Simulation summary

The band of the Al-O stretch of OH bonded to two Al and Mo (mixed with the bend of OH bonded to two Al and Mo; antisymmetric Mo-O stretch of O bonded to two Al and Mo; one mode per cell) at the reacting site before the step O-H* + (O)2MoF4* → (O)3MoF3* + HF (earlier: MoF6 binds at O-H and loses F as HF, then the grafted group loses F as HF to another O-H) on hydroxylated alpha-Al2O3 (0001) carrying 15.3 × 10¹⁴ bridging OH/cm² (1.4 nm² per periodic cell) was studied in rev-vdW-DF2 (remark: such values missed their lab check in r2SCAN+rVV10; less sure, as it couples to atoms that were held), where its vibrational frequency in the harmonic approximation equals 682 cm⁻¹.
Within optB86b-vdW, a bilayer of ZrSSe (Se-Zr-S from the bottom) on ZrSSe (S-Zr-Se from the bottom) in AbC CaB stacking (sites lettered from the bottom, anions in capitals) (remark: not checked against measurements; sensitive to the choice of valence shells) is found to have a bilayer energy minus that of the AbC AbC stacking sequence of 91.13 meV per unit cell and a d_int (distance between the layers' facing atomic planes) of 3.606 Å.
The band of the Ta-O stretch of OH bonded to Hf and Ta (one mode per cell) at the reacting site after the step Ta-O-H* + HfCl4 → Ta-O-HfCl3* + HCl (earlier: TaCl5 binds at O-H and loses Cl as HCl, then H2O replaces the grafted group's Cl with OH, releasing HCl (four times)) on OH-terminated α-cristobalite SiO2(101) with 4.9 single Si-OH groups per nm² (1.6 nm² per periodic cell) was studied in GGA-PBEsol (remark: not checked against measurements; the product may have lower forms; rough, from few k-points), where its IR intensity per cell summed over both in-plane directions equals 55 km/mol.
the conversion of aqueous [VO(H2O)5]²⁺ to [VO(H3SiO4)(H2O)4]⁺ by uptake of H3SiO4⁻ and loss of H2O (ligand, in any protonation state: silicate) was studied in r²SCAN-D4/SMD//B3LYP-D4 with 12 explicit outer waters (remark: the same calculation in ωB97M-V/SMD missed its lab check; the method's mean absolute error on like measurements is 2.9 log units; a structure keeps a stray imaginary mode), where its log K for binding at 25 °C equals 8.3.